Calculated properties

LDA run on tetragonal Co2ZrSi2 (I4/mmm), +2.25% shear strain between [100] and [001] finished: computed VBM–CBM gap = 0.00 eV
HSE06@PBE run on monoclinic B12GeC2 (Cm), +2.4% uniaxial strain along [001] finished: computed VBM–CBM gap = 2.92 eV
MACE-MPA-0 (machine-learned potential) run on CdBe3SeTe3 (Pmm2) finished: modulus of rigidity (Hill average) = 31.69 GPa, E_Hill = 81.29 GPa, Poisson's ratio (Hill) = 0.282, longitudinal sound speed in the polycrystalline material = 4.527 km s⁻¹, transverse sound velocity vt of the polycrystalline aggregate = 2.493 km s⁻¹, Debye temperature from elastic constants = 284.9 K
PBE run on Rb5Cl4I (P4/mmm), on the lattice of Cs5Cl4I (remark: without LO-TO splitting) finished: top zone-centre optical mode = 133 1/cm
r²SCAN run on cubic RbHgCl3 (Pm-3m) (remark: doubtful: the gap is so narrow that the bands may be crossed or inverted) finished: computed minimum vertical band gap = 1.494 eV
PBE run on monoclinic ZrO2 (P21/c), at 7.5 GPa finished: enthalpy relative to the P42/nmc phase = -15.99 meV per atom
PBEsol run on calcite-type GaBO3 (R-3c), +1% biaxial strain in the (10-10) plane finished: computed VBM–CBM gap = 3.98 eV
LDA run on orthorhombic Ti2N2ClBr (Pmm2), +0.75% biaxial strain in the (001) plane finished: volume = 16.6 Å^3/atom
PBEsol run on orthorhombic TiW2NbC4 (Pmm2) finished: volume = 10.6 Å^3/atom
PBE run on NaBiSeTe (R3m) finished: a-axis length = 4.366 angstrom, c-axis lattice parameter = 22.21 angstrom, mass density = 5.959 g/cm³, nearest-neighbor distance averaged over all atoms = 3.053 angstrom
PBE run on rhombohedral Nb2MnCoSb2 (R3m), +1.5% uniaxial strain along [11-20] finished: a-axis length = 4.244 angstrom, c-axis lattice parameter = 20.48 angstrom, mass density = 8.393 g/cm³, nearest-neighbor distance averaged over all atoms = 2.544 angstrom, smallest first-neighbour distance of niobium = 2.472 angstrom, maximum distance from Nb to its first-shell neighbors = 3.010 angstrom
PBE run on orthorhombic PbCaO2 (Pmma) finished: ΔHf = -1.91 eV per atom
PBE+D3(BJ) run on hexagonal WMoP2Br2 (P-6m2), on the lattice of WMoP2Cl2 (remark: doubtful: the average over energy may be far from the value at the Fermi level itself, and can even change the other way) finished: near-Fermi-level density of states (DOS, window half-width ≈ 0.2 eV) = 0.757 states/eV per atom
CHGNet 0.3.0 (machine-learned potential) run on tetragonal Pb2ScBiO6 (P4/mmm) finished: volume = 14.9 Å^3/atom
PW91 run on cubic IrSn2 (Fm-3m) finished: near-Fermi-level density of states (DOS, window half-width ≈ 0.2 eV) = 0.470 states/eV per atom, average vF = 7.206 10⁵ m/s
PBE+U run on hexagonal GdNiAl9 (P63/mmc) finished: magnetic moment per atom = 0.68 Bohr magnetons per atom
vdW-DF-C09 run on Hf4Al2CN (P-3m1) finished: near-Fermi-level density of states (DOS, window half-width ≈ 0.2 eV) = 0.368 states/eV per atom
LDA run on ZrSSe, sheet finished: electron effective mass m* = 0.38 mₑ
PBE run on monoclinic HfZrN2 (C2/m), +1% uniaxial strain along [100] finished: volume = 11.9 Å^3/atom
HSE06@PBE run on trigonal Zn4S3Se (P3m1), +1.5% biaxial strain in the (0001) plane finished: computed minimum vertical band gap = 2.719 eV
PBEsol run on γ-P3N5 (Imm2), -1.2% biaxial strain in the (001) plane finished: electron effective mass m* = 0.88 mₑ
PBE run on Pt3Zn5 (Pmm2), +0.75% biaxial strain in the (001) plane finished: maximum distance from Zn to its first-shell neighbors = 2.898 angstrom, ε⊥ (normal to the (001) plane) = -0.716 %
MACE-MPA-0 (machine-learned potential) run on orthorhombic NiCdZnO3 (Imm2) finished: lowest optical-branch frequency at the BZ center (negative for an imaginary mode) = 56.86 1/cm
MACE-MPA-0 (machine-learned potential) run on monoclinic Ti8Si5Ge3 (Cm) finished: ΔHf = -0.61 eV per atom